When gaseous GaBrI⁻ (anion of: bromoiodogallium) is calculated with ωB97M-V//ωB97X-D3(BJ), the spin degeneracy of the electronic ground state is 1.
We ran ωB97M-V//PBE0-D3(BJ) on gaseous Co(OAc)3 and found that its ground-spin-state multiplicity is 1.
We ran ωB97M-V//ωB97X-D3(BJ) on gaseous W(CO)5⁺ (cation of: pentacarbonyltungsten) and found that its spin degeneracy of the electronic ground state is 2.
When gaseous Ru(Me-amd)(CO)⁺ (cation of: carbonyl(N,N'-dimethylacetamidinato)ruthenium) is calculated with ωB97M-V//ωB97X-D3(BJ), the spin degeneracy of the electronic ground state is 3.
We ran ωB97M-V//PBE0-D3(BJ) on gaseous CCl2 and found that its ground-spin-state multiplicity is 1.
We ran ωB97M-V//PBE0-D3(BJ) on gaseous Mn(MeCp)(CO)3 and found that its ground-spin-state multiplicity is 1.
When gaseous Mo(OH) (name: hydroxomolybdenum) is calculated with ωB97M-V//ωB97X-D3(BJ), the spin degeneracy of the electronic ground state is 6.
We ran ωB97M-V//PBE0-D3(BJ) on gaseous SiMe2 and found that its ground-spin-state multiplicity is 1.